{"formula": "trigonal C6Si5Ti", "sg": "P3m1", "xc": "DFT-PBE", "volume [Å³/atom]": 10.9}